{"formula": "gas-phase protolysis Sc(Me-amd)Cp2 + HCOOH → Sc(HCOO)Cp2 + HMe-amd", "case": "HMe-amd: N,N'-dimethylacetamidine, Me-amd: N,N'-dimethylacetamidinate", "xc": "ωB97M-V//ωB97X-D3(BJ)", "remark": "this method missed its lab check on transition metals' reaction enthalpies", "ΔH_rxn at 298 K [kJ/mol]": -48.8, "Gibbs free energy of reaction at 100 °C and 1 bar [kJ/mol]": -49.8, "Gibbs free energy of reaction at 200 °C and 1 bar [kJ/mol]": -51.3, "Gibbs free energy of reaction at 300 °C and 1 bar [kJ/mol]": -53.1, "Gibbs free energy of reaction at 400 °C and 1 bar [kJ/mol]": -55.0}
{"formula": "gas-phase reaction In(CH3)3 + PH3 → In(CH3)2(PH2) + CH4", "xc": "PW6B95-D3(BJ)//ωB97X-D3(BJ)", "ΔH_rxn at 298 K [kJ/mol]": -82.9}
{"formula": "gas-phase reaction SnH3Cl + H2 → SnH4 + HCl", "xc": "PBE0-D3(BJ)//ωB97X-D3(BJ)", "ΔH_rxn at 298 K [kJ/mol]": 70.2}
{"formula": "the gas-phase reaction HfCp2Cl2 + Si(NH2)4 → Hf(NH2)Cp2Cl + SiCl(NH2)3", "case": "second reactant: a molecular model of an amino group; surface modeled: silicon nitride", "xc": "PBE0-D3(BJ)//ωB97X-D3(BJ)", "remark": "not checked against measurements", "ΔH_rxn at 298 K [kJ/mol]": 53.5}
{"formula": "the gas-phase protolysis WO2Cl2 + (CH3)2NNH2 → WO2(CH3N(CH3)NH)Cl + HCl", "xc": "CCSD(T)//ωB97X-D3(BJ)", "remark": "the same calculation in ωB97M-V missed its lab check on transition metals' reaction enthalpies", "ΔH_rxn at 298 K [kJ/mol]": -12.8}
{"formula": "gas-phase ligand-exchange reaction ZrF4 + BCl3 → ZrClF3 + BCl2F", "xc": "CCSD(T)//ωB97X-D3(BJ)", "remark": "not checked against measurements", "ΔH_rxn at 298 K [kJ/mol]": -38.5}
{"formula": "gas-phase ligand-exchange reaction MoH(O)2Br + BH3 → MoH2(O)2 + BH2Br", "xc": "CCSD(T)//ωB97X-D3(BJ)", "remark": "not checked against measurements", "ΔH_rxn at 298 K [kJ/mol]": 70.8}
{"formula": "gas-phase ligand-exchange reaction CoCl2 + Si2H6 → CoHCl + SiH3SiH2Cl", "xc": "PW6B95-D3(BJ)//ωB97X-D3(BJ)", "remark": "not checked against measurements", "ΔH_rxn at 298 K [kJ/mol]": 72.0}
{"formula": "gas-phase ligand-exchange reaction BBr3 + Al(C2H5)3 → BBr2CH2CH3 + Al(C2H5)2Br", "xc": "PBE0-D3(BJ)//ωB97X-D3(BJ)", "remark": "not checked against measurements", "ΔH_rxn at 298 K [kJ/mol]": -137.6}
{"formula": "gas-phase ligand-exchange reaction ReF6 + SiH(CH3)3 → ReHF5 + SiF(CH3)3", "xc": "ωB97M-V//ωB97X-D3(BJ)", "remark": "not checked against measurements; strong spin-orbit coupling is left out", "ΔH_rxn at 298 K [kJ/mol]": -73.0, "Gibbs free energy of reaction at 100 °C and 1 bar [kJ/mol]": -81.7, "Gibbs free energy of reaction at 200 °C and 1 bar [kJ/mol]": -84.1, "Gibbs free energy of reaction at 300 °C and 1 bar [kJ/mol]": -86.4, "Gibbs free energy of reaction at 400 °C and 1 bar [kJ/mol]": -88.8}
{"formula": "gas-phase reaction BCl3 + (CH3)3CNH2 → BCl2NHC(CH3)3 + HCl", "xc": "ωB97M-V//ωB97X-D3(BJ)", "ΔH_rxn at 298 K [kJ/mol]": -57.7, "Gibbs free energy of reaction at 100 °C and 1 bar [kJ/mol]": -48.7, "Gibbs free energy of reaction at 200 °C and 1 bar [kJ/mol]": -45.9, "Gibbs free energy of reaction at 300 °C and 1 bar [kJ/mol]": -43.1, "Gibbs free energy of reaction at 400 °C and 1 bar [kJ/mol]": -40.4}
{"formula": "gas-phase protonolysis CpIn + CH3CH2OH → In(CH3CH2O) + CpH", "xc": "r2SCAN-D4//ωB97X-D3(BJ)", "ΔH_rxn at 298 K [kJ/mol]": 69.5}
{"formula": "the gas-phase protolysis TaBr5 + PH3 → Ta(PH2)Br4 + HBr", "xc": "ωB97M-V//ωB97X-D3(BJ)", "remark": "this method missed its lab check on transition metals' reaction enthalpies", "ΔH_rxn at 298 K [kJ/mol]": 78.0, "Gibbs free energy of reaction at 100 °C and 1 bar [kJ/mol]": 75.7, "Gibbs free energy of reaction at 200 °C and 1 bar [kJ/mol]": 74.7, "Gibbs free energy of reaction at 300 °C and 1 bar [kJ/mol]": 73.5, "Gibbs free energy of reaction at 400 °C and 1 bar [kJ/mol]": 72.2}
{"formula": "gas-phase oxidative addition Ir(MeC(NMe)2)(CO)2 + CH3CH2I → Ir(MeC(NMe)2)(C2H5)I(CO)2", "case": "Me-amd: N,N'-dimethylacetamidinate", "xc": "PW6B95-D3(BJ)//ωB97X-D3(BJ)", "remark": "the same calculation in ωB97M-V missed its lab check on transition metals' reaction enthalpies; the path may end in a higher isomer of the product", "ΔH_rxn at 298 K [kJ/mol]": -90.5}
{"formula": "the gas-phase ligand exchange SiH(CH2CH3)(CH3)2 + Zn(C2H5)2 → SiH(CH2CH3)2(CH3) + Zn(C2H5)(CH3)", "xc": "PBE0-D3(BJ)//ωB97X-D3(BJ)", "remark": "not checked against measurements", "ΔH_rxn at 298 K [kJ/mol]": -9.4}
{"formula": "the gas-phase ligand exchange MoHCp(CO)3 + Al(CH3)3 → MoH(CH3)(CO)3 + Al(CH3)2Cp", "xc": "PW6B95-D3(BJ)//ωB97X-D3(BJ)", "remark": "not checked against measurements", "ΔH_rxn at 298 K [kJ/mol]": 246.4}
{"formula": "gas-phase reaction SiClI2CH3 + HI → SiClI3 + CH4", "xc": "r2SCAN-D4//ωB97X-D3(BJ)", "ΔH_rxn at 298 K [kJ/mol]": -56.5}
{"formula": "gas-phase ligand-exchange reaction HfH3(CH3O) + SiH4 → HfH4 + SiH3OCH3", "xc": "CCSD(T)//ωB97X-D3(BJ)", "remark": "not checked against measurements", "ΔH_rxn at 298 K [kJ/mol]": 147.8}
{"formula": "gas-phase protolysis Rh(CH2CHCHCH2)Cp + CH3CH2OH → Rh(CH2CHCHCH2)(CH3CH2O) + CpH", "xc": "PBE0-D3(BJ)//ωB97X-D3(BJ)", "remark": "the same calculation in ωB97M-V missed its lab check on transition metals' reaction enthalpies", "ΔH_rxn at 298 K [kJ/mol]": 172.4}
{"formula": "the gas-phase ligand exchange Ir(Me-amd)(CO)2 + AlCl3 → IrCl(CO)2 + Al(Me-amd)Cl2", "case": "Me-amd: N,N'-dimethylacetamidinate", "xc": "ωB97M-V//ωB97X-D3(BJ)", "remark": "not checked against measurements", "ΔH_rxn at 298 K [kJ/mol]": -0.7, "Gibbs free energy of reaction at 100 °C and 1 bar [kJ/mol]": -4.5, "Gibbs free energy of reaction at 200 °C and 1 bar [kJ/mol]": -5.6, "Gibbs free energy of reaction at 300 °C and 1 bar [kJ/mol]": -6.6, "Gibbs free energy of reaction at 400 °C and 1 bar [kJ/mol]": -7.6}
{"formula": "the gas-phase ligand exchange SiH2I2 + SiH2I2 → SiHI3 + SiH3I", "xc": "CCSD(T)//ωB97X-D3(BJ)", "remark": "not checked against measurements", "ΔH_rxn at 298 K [kJ/mol]": 0.3}
{"formula": "the gas-phase protolysis W(NH2)3F3 + NH3 → W(NH2)4F2 + HF", "xc": "PW6B95-D3(BJ)//ωB97X-D3(BJ)", "remark": "the same calculation in ωB97M-V missed its lab check on transition metals' reaction enthalpies", "ΔH_rxn at 298 K [kJ/mol]": 84.6}
{"formula": "gas-phase protolysis Ru(dmpd)2 + HI → Ru(dmpd)I + Hdmpd", "case": "Hdmpd: 2,4-dimethyl-1,3-pentadiene, dmpd: 2,4-dimethylpentadienyl", "xc": "r2SCAN-D4//ωB97X-D3(BJ)", "remark": "the same calculation in ωB97M-V missed its lab check on transition metals' reaction enthalpies", "ΔH_rxn at 298 K [kJ/mol]": 51.5}
{"formula": "the gas-phase silylation IrCl(CO)3 + SiHCl3 → Ir(SiCl3)(CO)3 + HCl", "xc": "CCSD(T)//ωB97X-D3(BJ)", "remark": "not checked against measurements", "ΔH_rxn at 298 K [kJ/mol]": 16.1}
{"formula": "gas-phase reaction WO2(NH2)Cl + NH3 → WO2(NH2)2 + HCl", "xc": "CCSD(T)//ωB97X-D3(BJ)", "remark": "the same calculation in ωB97M-V missed its lab check on transition metals' reaction enthalpies", "ΔH_rxn at 298 K [kJ/mol]": 52.4}
{"formula": "the gas-phase protolysis Hf(NH2)2I2 + NH3 → Hf(NH2)3I + HI", "xc": "PW6B95-D3(BJ)//ωB97X-D3(BJ)", "remark": "the same calculation in ωB97M-V missed its lab check on transition metals' reaction enthalpies", "ΔH_rxn at 298 K [kJ/mol]": 80.8}
{"formula": "gas-phase ligand-exchange reaction BBr3 + TiCl4 → BBr2Cl + TiBrCl3", "xc": "CCSD(T)//ωB97X-D3(BJ)", "remark": "not checked against measurements", "ΔH_rxn at 298 K [kJ/mol]": -11.5}
{"formula": "gas-phase protolysis SiH(CH3)3 + CH3C(O)OH → SiH(CH3)2(OC(CH3)(O)) + CH4", "xc": "r2SCAN-D4//ωB97X-D3(BJ)", "ΔH_rxn at 298 K [kJ/mol]": -103.5}
{"formula": "oxidative addition reaction Ru(CH2CHCH2)2 + CH3CH2I → Ru(CH2CHCH2)2(C2H5)I in the gas phase", "xc": "PW6B95-D3(BJ)//ωB97X-D3(BJ)", "remark": "the same calculation in ωB97M-V missed its lab check on transition metals' reaction enthalpies; the path may end in a higher isomer of the product", "ΔH_rxn at 298 K [kJ/mol]": -156.7}
{"formula": "gas-phase protolysis NbH3Cp2 + HI → NbH2Cp2I + H2", "xc": "PBE0-D3(BJ)//ωB97X-D3(BJ)", "remark": "the same calculation in ωB97M-V missed its lab check on transition metals' reaction enthalpies", "ΔH_rxn at 298 K [kJ/mol]": -96.2}
{"formula": "the gas-phase reaction WF6 + Si(OOH)(OSiH3)3 → W(OOSi(OSiH3)3)F5 + HF", "case": "second reactant: a molecular model of a hydroperoxide; surface modeled: silica", "xc": "PBE0-D3(BJ)//ωB97X-D3(BJ)", "remark": "not checked against measurements; the new group bends back onto the metal, which a surface may not allow", "ΔH_rxn at 298 K [kJ/mol]": 7.3}
{"formula": "gas-phase ligand-exchange reaction Hf(CH3)3I + Al(CH3)3 → Hf(CH3)4 + Al(CH3)2I", "xc": "CCSD(T)//ωB97X-D3(BJ)", "remark": "not checked against measurements", "ΔH_rxn at 298 K [kJ/mol]": 41.7}